Calculated properties

Formula & Space group & Case & Functional & Remark & Calculated E$_g$ [eV] \\
\hline
LiSbSe$_2$ & Cm, #8 & biaxially strained by +3% in the (001) plane, cell otherwise fixed & DFT (LDA) & doubtful: the gap is so narrow that the bands may be crossed or inverted & 0.1 \\